Calculated properties

MACE-MPA-0+D3(BJ) (machine-learned potential) run on K₂PbSn₂Se₄ (potassium lead tin selenide) (C2/m, monoclinic) finished: bulk modulus B_0 = 23 GPa